First-principles data

* wurtzite GaN, fluorine replacing nitrogen (FN), charge +2: HSE06 (partly with r²SCAN force constants) + T-matrix (remark: not checked against measurements; the defect's scattering is probably a little low; a weak resonance can come from the cell's size) ν_res for phonon scattering 3.0 THz
* Si2Ti in Fddd, orthorhombic, substitutional Mn on the Ti site at a stacking fault on the (001) plane, with a shift of 1/4[110], axes b < a < c: r2SCAN meta-GGA magnetic moment of Mn at the site nearest the fault plane 2.42 μ_B, magnetic moment of Mn far from the fault 2.40 μ_B
* gas-phase ion-pair formation e⁻ + MoCp2(NH2) → MoCp(NH2)⁺ + Cp⁻ + e⁻: ωB97M-V//ωB97X-D3(BJ) (remark: not checked against measurements) thermochemical threshold E_th(0 K) 7.74 eV
* reaction HBr* + O* → OH* + Br* on Mo(321): harmonic transition-state theory on rev-vdW-DF2 (remark: this method missed its lab check on barriers) log10 of the forward reaction rate per site in s⁻¹ at unit coverages and 200 °C 11.4, log10 of the forward reaction rate per site in s⁻¹ at unit coverages and 300 °C 11.7, log10 of the forward reaction rate per site in s⁻¹ at unit coverages and 400 °C 11.8, base-10 logarithm of the per-site reverse rate constant in s⁻¹ at 300 °C and unit coverages -4.2